Calculated properties

1. amorphous In-Ga-Zn-O (In:Ga:Zn = 1:3:6), Ga atom (neighbours O at 1.83, 1.84 and 1.88 Å; nearest metal Zn at 2.92 Å; 1.84 Å from the defect) with the most spin in its sphere at an O vacancy (charge +1; the missing O was bonded to 1 In, 1 Ga and 2 Zn; nearest metals Ga at 1.8 Å, In at 2.0 Å, Zn at 2.1 Å, Zn at 2.1 Å and Zn at 3.5 Å): LAK on r2SCAN geometries (remark: not checked against measurements; a learned potential made the glass; the isotropic part lacks core polarization; this form is never the stable one in HSE06) isotropic ⁶⁹Ga hyperfine coupling 1892 MHz, principal ⁶⁹Ga hyperfine value (smallest in size) 1822 MHz, principal ⁶⁹Ga hyperfine value (middle in size) 1824 MHz, principal ⁶⁹Ga hyperfine value (largest in size) 2029 MHz
2. amorphous In-Ga-Zn oxide (In:Ga:Zn = 1:4:1), Ga atom (neighbours O at 1.86, 1.89, 2.01 and 2.27 Å; nearest metal Zn at 3.00 Å; 1.81 Å from the defect) with the most spin in its sphere at an O vacancy holding one H (charge 0; as H on metal; the missing O was bonded to 2 Ga and 1 Zn; nearest metals Ga at 1.8 Å, Ga at 2.0 Å, Zn at 2.1 Å, Ga at 2.9 Å and Ga at 3.6 Å): LAK on r2SCAN geometries (remark: not checked against measurements; a learned potential made the glass; it may ionize in a larger cell; the isotropic part lacks core polarization; this form is never the stable one in HSE06) isotropic ⁶⁹Ga hyperfine coupling 4015 MHz, principal ⁶⁹Ga hyperfine value (smallest in size) 3944 MHz, principal ⁶⁹Ga hyperfine value (middle in size) 3948 MHz, principal ⁶⁹Ga hyperfine value (largest in size) 4153 MHz
3. amorphous oxide of Ga and Zn in the atomic ratio 1:1, Ga atom (neighbours O at 1.81, 1.84, 1.85 and 1.86 Å; nearest metal Ga at 3.05 Å; 4.64 Å from the defect) at an O vacancy (charge +1; the missing O was bonded to 2 Ga and 1 Zn; nearest metals Zn at 1.5 Å, Ga at 1.8 Å, Ga at 3.0 Å, Ga at 3.1 Å and Ga at 3.3 Å): HSE06 on r2SCAN geometries (remark: not checked against measurements; a learned potential made the glass; this method's Ga and In couplings were 30 to 70% too small in two measured radicals; the isotropic part lacks core polarization; this form is never the stable one in HSE06) isotropic ⁶⁹Ga hyperfine coupling 22.9 MHz, principal ⁶⁹Ga hyperfine value (smallest in size) 21.5 MHz, principal ⁶⁹Ga hyperfine value (middle in size) 21.8 MHz, principal ⁶⁹Ga hyperfine value (largest in size) 25.5 MHz
4. Ga₂O₃ (amorphous), Ga atom (neighbours O at 1.87, 1.93, 1.94, 1.95 and 1.96 Å; nearest metal Ga at 2.87 Å; 2.9 Å from the defect) at interstitial H (charge 0; as unbonded H; nearest metals Ga at 2.6 Å, Ga at 2.9 Å, Ga at 2.9 Å, Ga at 2.9 Å and Ga at 3.0 Å): HSE06 on r2SCAN geometries (remark: a learned potential made the glass; the structure isn't a minimum in HSE06; this method's Ga and In couplings were 30 to 70% too small in two measured radicals; the isotropic part lacks core polarization; this form is never the stable one in HSE06) isotropic ⁶⁹Ga hyperfine coupling -11.7 MHz, principal ⁶⁹Ga hyperfine value (smallest in size) -11.2 MHz, principal ⁶⁹Ga hyperfine value (middle in size) -11.9 MHz, principal ⁶⁹Ga hyperfine value (largest in size) -12.1 MHz
5. low-density a-InGaZnO₄ (ρ = 5.24 g/cm³), Ga atom (neighbours O at 1.80, 1.81, 1.87 and 1.91 Å; nearest metal Zn at 2.81 Å; 4.84 Å from the defect) at an O vacancy holding one H (charge 0; as H on metal; the missing O was bonded to 1 In, 1 Ga and 1 Zn; nearest metals Zn at 2.1 Å, Ga at 2.2 Å, In at 2.3 Å, Zn at 2.8 Å and In at 3.0 Å): LAK on r2SCAN geometries (remark: not checked against measurements; a learned potential made the glass; the isotropic part lacks core polarization; this form is never the stable one in HSE06) isotropic ⁶⁹Ga hyperfine coupling 52.7 MHz, principal ⁶⁹Ga hyperfine value (smallest in size) 49.2 MHz, principal ⁶⁹Ga hyperfine value (middle in size) 49.5 MHz, principal ⁶⁹Ga hyperfine value (largest in size) 59.3 MHz
6. amorphous Ga-Zn oxide (Ga:Zn = 1:2), Ga atom (neighbours O at 1.82, 1.87 and 1.90 Å; nearest metal Zn at 2.74 Å; 2.55 Å from the defect) with the most spin in its sphere at interstitial H (charge 0; as a hydroxyl; nearest metals Ga at 2.4 Å, Zn at 2.5 Å, Ga at 2.6 Å, Zn at 2.7 Å and Zn at 2.8 Å): LAK on r2SCAN geometries (remark: not checked against measurements; a learned potential made the glass; the isotropic part lacks core polarization; this form is never the stable one in HSE06) isotropic ⁶⁹Ga hyperfine coupling 1796 MHz, principal ⁶⁹Ga hyperfine value (smallest in size) 1728 MHz, principal ⁶⁹Ga hyperfine value (middle in size) 1729 MHz, principal ⁶⁹Ga hyperfine value (largest in size) 1932 MHz
7. amorphous In-Ga-Zn-O (In:Ga:Zn = 2:3:1), Ga atom (neighbours O at 1.82, 1.86, 1.86 and 1.86 Å; nearest metal In at 3.04 Å; 4.83 Å from the defect) at an O vacancy (charge +1; the missing O was bonded to 1 In, 2 Ga and 1 Zn; nearest metals Ga at 1.8 Å, Ga at 2.3 Å, In at 2.3 Å, Zn at 2.8 Å and Ga at 3.4 Å): LAK on r2SCAN geometries (remark: not checked against measurements; a learned potential made the glass; the isotropic part lacks core polarization; this form is never the stable one in HSE06) isotropic ⁶⁹Ga hyperfine coupling 43.8 MHz, principal ⁶⁹Ga hyperfine value (smallest in size) 41.2 MHz, principal ⁶⁹Ga hyperfine value (middle in size) 41.6 MHz, principal ⁶⁹Ga hyperfine value (largest in size) 48.6 MHz
8. amorphous oxide of Ga and Zn in the atomic ratio 2:1, Ga atom (neighbours O at 1.87, 1.91, 1.95 and 2.01 Å; nearest metal Ga at 2.81 Å; 1.75 Å from the defect) with the most spin in its sphere at an O vacancy (charge +1; the missing O was bonded to 3 Ga; nearest metals Ga at 1.8 Å, Ga at 1.9 Å, Ga at 2.7 Å, Ga at 3.4 Å and Zn at 3.4 Å): HSE06 on r2SCAN geometries (remark: not checked against measurements; a learned potential made the glass; this method's Ga and In couplings were 30 to 70% too small in two measured radicals; the isotropic part lacks core polarization; this form is never the stable one in HSE06) isotropic ⁶⁹Ga hyperfine coupling 1376 MHz, principal ⁶⁹Ga hyperfine value (smallest in size) 1332 MHz, principal ⁶⁹Ga hyperfine value (middle in size) 1334 MHz, principal ⁶⁹Ga hyperfine value (largest in size) 1463 MHz